Calculated properties

A surface Ti atom (bonded to 3 O, and to O of the adsorbate; 0.7 Å above the adsorbate-free surface's top heavy atom) beside reacted N2O (split into N2 (with no bond to the surface) and O (on Ti)) on TiN(111) slab capped by a complete O plane in place of the next N plane, with one O–H bond per three capping O atoms (adsorption density 1.08 nm⁻²) was studied in RPBE ΔSCF on r2SCAN+rVV10 geometries (remark: its lab check passed, but had no case like this; an idealized termination; other products may be lower), where its Ti 2p3/2 core-level shift with respect to the substrate line equals 0.68 eV.
Within RPBE ΔSCF on r2SCAN+rVV10 geometries, a surface Ti atom (bonded to 8 Si, and to N of the adsorbate; 0.1 Å above the adsorbate-free surface's top heavy atom) beside intact adsorbed HNMe2 on clean C54 TiSi2(001) surface (adsorption density 0.64 nm⁻²) (remark: its lab check passed, but had no case like this; the thin slab distorts; the surface is metastable, as it has a lower form) is found to have a Ti 2p3/2 core-level shift with respect to the substrate line of 0.64 eV.